Calculated properties

melt-quenched amorphous InGaZnO₄ (quench rate 3 K/ps), O atom (neighbours Ga at 1.83 Å (which has 4 O), Zn at 1.89 Å (4 O), Ga at 2.00 Å (4 O), In at 2.65 Å (6 O); 2.06 Å from the defect) at an O vacancy (charge +2; the missing O was bonded to 2 Ga and 1 Zn; nearest metals Ga at 1.9 Å, Zn at 1.9 Å, Ga at 2.0 Å, Zn at 3.2 Å and Zn at 3.3 Å), 1 eV broadening, energy scale calibrated to ZnO's measured peak / r²SCAN with half a core hole (remark: not checked against measurements; a learned potential made the glass) / maximum cross-section σ_max of the 1st of 2 O K-edge absorption peaks 1.22 Mb / O K-edge absorption cross section at the 2nd of 2 peaks 0.45 Mb